Simulation summary

Mg$_7$Au$_2$In (I4/mmm, #139) by DFT-r2SCAN (remark: metallic, and in good metals electrons carry most of the heat) -> B/G ratio 1.95, longitudinal elastic wave velocity (v$_l$) 4.22 km/s, transverse speed of sound 2.33 km/s, mean sound speed 2.60 km/s, Debye characteristic temperature 277 K, theoretical minimum κ$_L$ 0.64 W/(m·K)
Y$_2$MnSbO$_7$ (Imma, #74) by r2SCAN+U -> net spin moment 0.36 μB/atom
PbMgO$_3$ (R3c, #161) by DFT-r2SCAN -> ⟨V$_{Bader}$⟩(Pb) 14.3 Å³, ⟨V$_{Bader}$⟩(Mg) 4.7 Å³, ⟨V$_{Bader}$⟩(O) 13.8 Å³
ZrTi$_3$Mn$_2$ (P4/mmm, #123) by DFT-r2SCAN -> Im ε$_{inter}$ at ħω = 0.5 eV 91, Im ε$_{inter}$ at ħω = 0.75 eV 51, Im ε$_{inter}$ at ħω = 1 eV 40, Im ε$_{inter}$ at ħω = 1.25 eV 32, Im ε$_{inter}$ at ħω = 1.5 eV 30, Im ε$_{inter}$ at ħω = 2 eV 23